Computed values

At the PBE+D3(BJ) level, AuBiAsBr (space group R3m) shows a lattice constant a of 4.011 Å, a lattice parameter c of 26.50 Å, a ρ of 7.568 g/cm^3 and a mean nearest-neighbour (NN) spacing of 2.575 Å. At the DFT-PBEsol level, a freestanding sheet of CuZnPCl (remark: doubtful) shows a vacuum work function of 5.2 eV. According to PET-OMat-S (machine-learned potential), Ba2ZrPbO6 (space group P4/mmm, no. 123) (-0.5% (110) biaxial strain) has a volume of 16 Å^3/atom. At the PET-MAD-S 1.6 (machine-learned potential) level, TiRu3Al6 (space group Amm2, no. 38) shows a volume of 14 Å^3/atom.